First-principles data

Calculations on Mg3Al3N5 (P1) with r²SCAN yield an electronic permittivity by r2SCAN of 4.42.
Calculations on BiSc2AlTe5 (Pm) with r2SCAN+rVV10 yield a density of 5.44 g/cm³, an energy above competing phases of 55 meV/atom and a cohesive energy of 3.95 eV/atom.
With r²SCAN, we obtain for Ta13Ir12Cu2 (I4/mmm) a formation energy of -0.56 eV/atom.
Calculations on the (110) surface of MnMoN (Pmn21) with r²SCAN yield a surface energy of 1.84 J/m2.
Calculations on ZrTi3CrMn3Fe4 (R3m) with r²SCAN yield a bulk modulus of 112 GPa.
Experimentally, Al2O3 (corundum, R-3c) has a density of 4 g/cm³ (ruby). Experimentally, Al2O3 (hexagonal, R-3c) has a cohesive energy of 6.342 eV per atom (0 K). With r²SCAN, we obtain for Al2O3 (P4/m) a density of 3.06 g/cm³, an energy above competing phases of 138 meV/atom and a cohesive energy of 6.31 eV/atom.
With r²SCAN, we obtain for Ti8Si (R32) a formation energy of -0.13 eV/atom.
Calculations on Al4O5 (P21) with r²SCAN yield a formation energy of -2.97 eV/atom.